First-principles data

We ran r²SCAN-D4//ωB97X-D3(BJ) on gaseous In(OMe)3 (name: trimethoxoindium) (remark: not checked against measurements) and found that its vertical IP is 8.93 eV, its adiabatic ionization potential is 8.68 eV, its vertical EA is 0.45 eV, its adiabatic electron affinity is 1.66 eV and its VDE (anion) is 2.56 eV.
When CHCOH* dissociation to CCOH* + H* at the (0001) surface of ruthenium is calculated with optB88-vdW//rev-vdW-DF2 (remark: not checked against measurements), the Δ_rE for separately adsorbed species is 0.07 eV.
We ran rev-vdW-DF2//r²SCAN+rVV10 on the reaction Hf(MeCp)2Me(OMe) → Hf(MeCp)2(OMe)* + Me* (Hf(MeCp)2Me(OMe) = methoxo(methyl)bis(methylcyclopentadienyl)hafnium) on amorphous HfO2 with 6.7 OH per nm² (1.19 nm² cell) (remark: not checked against measurements; one patch of a glass that a learned potential made; other bonds change too) and found that its reaction energy from the separated reactants to the adsorbed products is -0.66 eV.
We ran ωB97X-D3(BJ) on the gas-phase reaction HfCp2Cl2 + Si(OH)2(OSiH3)2 → Hf(OSi(OH)(OSiH3)2)CpCl2 + CpH (second reactant: a molecular model of a geminal silanol; surface modeled: silica) and found that its activation entropy ΔS‡ at 298 K and 1 bar for the singlet pathway from isolated reactants is -224.2 J/(mol K) and its zero-point energy correction to the activation enthalpy from separated reactants (singlet pathway) is -9.4 kJ/mol.
We ran RPBE on rescaled PBEsol geometries on a kink in the A step (close-packed, with a square microfacet) on the (111) surface of Pt (Fm-3m) (unreconstructed, from the vicinal (15 13 23) surface with kinks 12.5 Å apart and terraces 9.1 Å wide) (remark: the same calculation in r2SCAN+rVV10 missed its lab check; not converged with the slab's thickness or the k-mesh) and found that its energy cost of forming a single kink is 145 meV, its inverse linear density of thermal kinks estimated at 25 °C with no kink–kink interaction is 39 nm, its inverse linear density of thermal kinks estimated at 200 °C with no kink–kink interaction is 5.1 nm and its inverse linear density of thermal kinks estimated at 400 °C with no kink–kink interaction is 2.0 nm.
When a free-standing (100) film of 3 cation layers cut from monoclinic (P21/c) Hf0.5Zr0.5O2 (Hf and Zr in alternate planes, bare) is calculated with r²SCAN on r²SCAN+rVV10 geometries (remark: not checked against measurements; it may have no barrier to the lower form; only metastable), the E_surf (mean of both faces) is 2.19 J m⁻², the energy measured from that of the bulk P21/c monoclinic structure is 1251.8 meV per cation and the magnitude of the vacuum potential step across the slab is 1.16 eV.
We ran r²SCAN+rVV10 on Si-doped tetragonal HfO2 (P42/nmc) with 6.25% of the cation sites substituted (epitaxially strained to the (111) plane of the polar phase at +2% biaxial strain, in its own lowest-energy orientation, single Hf30Si2O64 SQS) (remark: not checked against measurements; the tetragonal cell is distorted, and is tetragonal only on average) and found that its average high-frequency dielectric constant ε_∞ is 4.61.
We ran rev-vdW-DF2 on Ge in place of one Ni atom in the top plane of the ferromagnetic Ni(111) surface (remark: this method missed its lab check on pure metals) and found that its substitution energy of Ge for Ni relative to solid Ge and ferromagnetic bulk Ni is -1.64 eV and its energy of the impurity at this site relative to the same kind of site 4.0 Å deep (negative means more stable here) is -0.81 eV.
We ran r²SCAN+rVV10 on the short-circuited V(110)/Pca2_1-ZrO2(001)/V(110) heterostructure (8 cation planes thick, bcc V strained to fit the film, abrupt single-domain model, polarization counted from cubic fluorite, at the interface that the polarization points away from) (remark: not checked against measurements) and found that its O(film)–V(electrode) contacts per unit interface area is 22.5 per nm², its min. contact length (film O to electrode V) is 1.97 Å, its average O(film)–V(electrode) contact distance is 2.07 Å, its Zr(film)–V(electrode) contacts per unit interface area is 32.5 per nm², its min. contact length (film Zr to electrode V) is 2.75 Å and its average Zr(film)–V(electrode) contact distance is 3.45 Å.
We ran rev-vdW-DF2 on a supported Ni_2 cluster on a single layer of WSe2 (putative global minimum, unreacted with the surface) (remark: the same calculation in r2SCAN+rVV10 missed its lab check; an atom lies within the surface; the flat form isn't level) and found that its binding energy per atom relative to isolated adatoms (positive = bound) is 0.00 eV, its ΔE for detaching one adatom to infinite separation on the surface is 0.01 eV and its formation energy per metal atom (reference: bulk metal) is 2.08 eV.
When the reaction Hf(NMe2)4 → Hf(NMe2)3* + NMe2* (Hf(NMe2)4 = tetrakis(dimethylamido)hafnium) at a full inhibitor layer of ethanethiol (bound by EtSH → C2H5S* + ½ H2; 6.1 per nm²), less one molecule per cell, on bare W(110) (1.48 nm² cell, gas at 10 Pa) is calculated with transition-state theory on optB88-vdW//r²SCAN+rVV10 (remark: not checked against measurements; an unconfirmed saddle; the product can fall back, so it assumes a further step that takes 1 s; with estimated vibrations), the log₁₀ of the net reaction rate per surface site (s⁻¹) at 150 °C, side reactions ignored is -25.8, the log₁₀ of the net reaction rate per surface site (s⁻¹) at 250 °C, side reactions ignored is -24.6 and the log₁₀ of the net reaction rate per surface site (s⁻¹) at 350 °C, side reactions ignored is -23.8.
When the post-reactive complex for MoOCl3 + AlH(CH3)2 → MoH(O)Cl2 + Al(CH3)2Cl (ligand exchange, gas phase) (calculated as a doublet) is calculated with r²SCAN-D4//ωB97X-D3(BJ) (remark: not checked against measurements), the relative enthalpy at 298 K (vs. separated reactants) is -183.4 kJ/mol.
We ran HSE06 on r²SCAN geometries on an O atom (bonded to 3 Zn at 1.84 to 1.96 Å) in a-InGaZnO4 (low density, 4.75 g/cc) (quenched, defect-free, sample ID 6) (remark: such values missed their lab check; a learned potential made the glass) and found that its oxygen-17 quadrupolar coupling C_Q is 4.80 MHz.
When gaseous Ta(NMe2)3 (name: tris(dimethylamido)tantalum) is calculated with ωB97M-V//ωB97X-D3(BJ) (remark: the ion is at best metastable), the weight of Ta-centered 5d orbitals in the relaxed anion's excess-electron orbital is 43 %, the weight of Ta-centered 6s orbitals in the relaxed anion's excess-electron orbital is 37 %, the residual weight of the relaxed anion's extra-electron orbital after projecting out the occupied free-atom shells is 12 % and the root-mean-square (RMS) radius of the orbital occupied by the extra electron in the geometry-optimized anion is 2.5 Å.
When a carbon vacancy defect paired with boron at the silicon position in 4H-SiC (P63mc) (4H polytype, charge 0, spin 1/2, on the hexagonal site of C and the quasi-cubic site of Si, about Cs symmetry, nucleus: Si with 3 C at 1.88 Å, with the most spin) is calculated with HSE06, the N↑ − N↓ in the atom's Voronoi cell is 0.407 electrons, the site-projected net spin of s character (PAW sphere) is 0.045 electrons, the site-projected net spin of p character (PAW sphere) is 0.154 electrons and the d-projected spin magnetization within the atom's PAW sphere is 0.001 electrons.
We ran ωB97M-V//ωB97X-D3(BJ) on the gas-phase ion-pair formation e⁻ + VMe3 → VMe2⁺ (rearranged) + CH3⁻ + e⁻ (remark: not checked against measurements) and found that its thermochemical threshold E_th(0 K) is 8.69 eV.
We ran PBEsol at r²SCAN's lattice on a native oxygen interstitial paired with sulfur at the oxygen position in quartz (SiO2) (P3221) (C1-symmetric defect with net charge 0) and found that its oxygen–silicon bond distance in the defect center is 1.640 Å.
When MoCl5 adsorbed on a full inhibitor layer of tris(dimethylamino)(methyl)silane (bound by SiMe(NMe2)3 → SiC5H15N2* + C2H6N*; 1.3 per nm²) on clean molybdenum (110) surface (supercell area 1.54 nm², p_gas = 10 Pa) is calculated with transition-state theory on optB88-vdW//r²SCAN+rVV10 (remark: not checked against measurements; the adsorbed precursor is ionized, so this holds only at about one per cell; with estimated vibrations), the log10 θ_eq of the intact molecule at 400 °C, neglecting reactions is 0.0.
We ran r²SCAN+rVV10 on wurtzite AlN with Sr on 12.5% of the cation sites and Sn on 12.5% of the cation sites (stress-free, one quasi-random Al36Sr6Sn6N48 cell, single domain) (remark: this method missed its lab check) and found that its piezoelectric tensor component d33 is 5.6 pm/V, its piezoelectric tensor component d31 is -2.6 pm/V, its piezoelectric tensor component d15 is -4.5 pm/V and its effective d33,f of a film clamped by its substrate, along c is 3.83 pm/V.
We ran r²SCAN on layered hexagonal phase of GaN containing calcium at 25% and tantalum at 12.5% of the cation sites, constrained to stay flat (unstressed, disorder represented by a single Ga30Ca12Ta6N48 quasirandom cell) (remark: not checked against measurements) and found that its lattice parameter a is 3.556 Å and its c is 4.607 Å.
We ran PBEsol on a 2-atom Ir cluster on monolayer 1T-PtSe2 (lowest form found, unreacted with the surface) (remark: the same calculation in r2SCAN+rVV10 missed its lab check; rests on an intact structure that is metastable against reacting with the surface; a cluster reacted with the surface in this method; the flat form isn't level) and found that its binding energy per atom relative to isolated adatoms (positive = bound) is 0.73 eV, its ΔE for detaching one adatom to infinite separation on the surface is 1.45 eV, its formation energy per metal atom (reference: bulk metal) is 3.89 eV and its energy released per atom on forming the adsorbed cluster from free gas-phase atoms (positive if exothermic) is 4.49 eV.
When Mo(CO)6 adsorbed on a full inhibitor layer of benzenethiol (bound by PhSH + NH2* → C6H5S* + NH3; 3.4 per nm²), less one molecule per cell, on amorphous Si3N4 surface with 4.3 NH2 nm⁻² and 4.3 NH nm⁻² (supercell area 1.16 nm², p_gas = 10 Pa) is calculated with transition-state theory on optB88-vdW//r²SCAN+rVV10 (remark: not checked against measurements; one patch of a glass that a learned potential made; the slab has a lower form; with estimated vibrations), the log10 θ_eq of the intact molecule at 250 °C, neglecting reactions is -6.9.
We ran ωB97M-V//ωB97X-D3(BJ) on the gas-phase ion-pair formation e⁻ + SiO(OH) → SiO⁺ + OH⁻ + e⁻ (remark: not checked against measurements) and found that its thermochemical threshold E_th(0 K) is 12.27 eV.
We ran HSE06 on nitrogen at the oxygen position in alpha-Al2O3 (R-3c) (lowest formation energy configuration for each q) (remark: the supercell may bias an open shell's anisotropy; not checked against measurements) and found that its lowest principal value of the force dipole tensor at defect charge q = 0 (positive when it dilates the crystal) is -0.1 eV, its middle principal value of the elastic dipole tensor P_ij at q = 0 (positive = expands the crystal) is 5.1 eV and its elastic dipole tensor, max. principal value (q = 0, > 0 for expansion) is 6.4 eV.
When a Ga atom (bonded to 4 O; 3.86 Å from the defect) at an O vacancy holding one H (charge -1; as H on metal; the missing O was bonded to 3 In and 1 Ga; nearest metals Ga at 1.4 Å, In at 2.0 Å, In at 2.5 Å, In at 3.6 Å and Ga at 3.9 Å) in amorphous phase of In-Ga-Zn-O with 3:1:1 cation stoichiometry is calculated with r²SCAN (remark: such values missed their lab check; a learned potential made the glass; metals trap two of the electrons, and in HSE06 such forms are almost never as stable as charge +1), the ⁷¹Ga quadrupole coupling C_Q (eQV_zz/h) is 9.3 MHz and the quadrupole asymmetry parameter η is 0.56.
When the gas-phase reaction Mg(Me-amd)2 + H2O → Mg(OH)(Me-amd) + HMe-amd (Me-amd: N,N'-dimethylacetamidinato) is calculated with PBE0-D3(BJ), the magnitude of the imaginary vibrational frequency at the first-order saddle point is 76 1/cm, the O-H distance of the breaking bond at the TS is 1.043 Å, the Mg-N distance of the breaking bond at the TS is 2.509 Å, the r‡(N···H), forming is 1.557 Å and the r‡(Mg···O), forming is 2.055 Å.
When molybdenum at the yttrium position in C-type Y2O3 (site 8a, first coordination shell 6 × O, average site–O distance 2.28 Å) is calculated with r²SCAN (remark: the spin is unsure), the unpaired-electron count n_unp at a net charge of +3 is 0.0, the unpaired-electron count n_unp at a net charge of +2 is 1, the unpaired-electron count n_unp at a net charge of +1 is 2, the unpaired-electron count n_unp at a net charge of 0 is 3, the unpaired-electron count n_unp at a net charge of -1 is 2 and the m_loc(Mo), q = +2, PAW-sphere projection is 0.84 μB.
When a regular O atom near the interface of amorphous HfO2 on amorphous InGa3Zn2O8 (0.9 Å into the amorphous HfO2 from interface 2, total charge +1, reaction: O-H → H on another O, sought towards the channel's middle) is calculated with r²SCAN + transition-state theory with a kT/h prefactor (remark: one path at one site in one model; the reactants have a lower arrangement; not checked against measurements), the log₁₀ of the forward reaction rate (s⁻¹) including zero-point energy at 125 °C is 8.5 and the log₁₀ of the forward reaction rate (s⁻¹) including zero-point energy at 400 °C is 10.5.
We ran scalar-relativistic LDA on an isolated pair of neutral Mn and W atoms (lowest electronic state found, relative to the separate atoms) (remark: not checked against measurements; lacks spin-orbit coupling, which matters here) and found that its potential energy of interaction with the atoms 1.6 Å apart is -2.224 eV, its potential energy of interaction with the atoms 1.8 Å apart is -4.045 eV and its potential energy of interaction with the atoms 2 Å apart is -3.939 eV.
When an O atom (in CH3O3S; bonded to S, and to La of the surface; accepting an H bond from O) of the adsorbed product of the step OH* + MeSO3H → O3SMe* + H2O on hydroxylated (0001) slab of hexagonal La2O3 (OH coverage: 10.0 nm⁻²) (at a coverage of 0.83/nm²) is calculated with r²SCAN ΔSCF on r²SCAN+rVV10 geometries (remark: not checked against measurements; one of several forms of this termination; the surface is metastable, as it has a lower form; the product may have lower forms; a little less sure, as it converged slowly), the O 1s binding energy minus that of O bonded to S in gaseous CH3SO3H is -2.26 eV and the final-state (screening) part of the O 1s shift (relative to O bonded to S in gaseous MeSO3H) is -1.52 eV.
We ran one-shot HSE06 on r²SCAN+rVV10 orbitals and geometries on a freestanding ZrO2 membrane with (010) faces and 6 cation layers, derived from the polar oIII polymorph (Pca2_1) (polar axis along c, under -3% biaxial strain, clean surfaces) (remark: not checked against measurements; the k-mesh can miss a band edge) and found that its bulk-based electron affinity of the surface with the higher vacuum level is 2.99 eV and its E_vac − E_CBM(bulk) at the face with the lower vacuum level is 2.95 eV.
When an O atom (bonded to 4 In; 3.21 Å from the defect) at interstitial H (charge -1; as a hydroxyl; nearest metals In at 2.6 Å, In at 2.6 Å, Zn at 2.7 Å, In at 2.7 Å and Zn at 2.7 Å) in In-Zn-O in the amorphous phase (In:Zn at. ratio 1:1) is calculated with r²SCAN (remark: such values missed their lab check; a learned potential made the glass; the structure isn't a minimum in HSE06; it may ionize in a larger cell; metals trap two of the electrons, and in HSE06 such forms are almost never as stable as charge +1; includes a lasting rearrangement of the glass), the oxygen-17 quadrupolar coupling C_Q is -1.78 MHz and the quadrupole asymmetry parameter η is 0.61.